First-principles data

According to PBEsol+D3(BJ), Bi2S2Se in Immm has an electron effective mass m* of 0.16 m0. At the DFT-LDA level, Rb3Sc3TeSe5 in Cm (remark: doubtful) shows an electron effective mass m* of 0.66 m0. According to DFT (PBEsol), NaCdPS4 in #82 has an electron effective mass m* of 0.42 m0. At the r2SCAN+D3(BJ) level, SiGe3N4O2 in #1 shows an electron effective mass m* of 0.37 m0.